When SnZn2Se4 [I-4] is calculated with r2SCAN+rVV10, the distance to the next valence band is 0.00 eV. We ran r²SCAN on V4ThO12 [I4_1/acd] and found that its distance to the next valence band is 0.00 eV. We ran r²SCAN on CeVO4Cl [C2/m] and found that its distance to the next valence band is 0.09 eV. When ReBa2TlN4 [P2_1/m] is calculated with r²SCAN, the distance to the next valence band is 0.00 eV. When SnCsI2Cl [Cm] is calculated with r2SCAN+rVV10, the distance to the next valence band is 2.18 eV. When C16H16N2 [Cc] is calculated with r2SCAN+rVV10, the distance to the next valence band is 0.00 eV. We ran r²SCAN on alpha-sodium metavanadate [C2/c] and found that its distance to the next valence band is 0.00 eV. When half-Heusler LiMgP [F-43m] is calculated with r²SCAN, the distance to the next valence band is 0.00 eV. We ran r²SCAN on TcK3Rb2O6 [C2/m] and found that its distance to the next valence band is 0.00 eV. When C12H16N6O10 [P-1] is calculated with r2SCAN+rVV10, the distance to the next valence band is 0.03 eV. We ran r2SCAN+rVV10 on CdCuRbS2 [Cmme] and found that its distance to the next valence band is 0.09 eV. We ran r²SCAN on Hf3PbNa2O8 [R3m] and found that its distance to the next valence band is 0.94 eV.